1. As$_2$Ga$_2$In$_2$PSb in Pm, monoclinic, in the unit cell of In$_2$Al$_2$PSbAs$_2$: r2SCAN mean distance to the nearest neighbour 2.510 Å, mean distance from the Ga site to its 4 nearest neighbours 2.514 Å
2. CuLaSn in P6$_3$mc, hexagonal, in the unit cell of LaAuSn: PBEsol mean distance to the nearest neighbour 2.913 Å, mean distance from the Cu site to its 10 nearest neighbours 3.197 Å